Calculated properties

MACE-MPA-0 (machine-learned potential) run on Nb2CS MAX phase (P63/mmc) finished: formation energy per atom = -0.82 eV atom⁻¹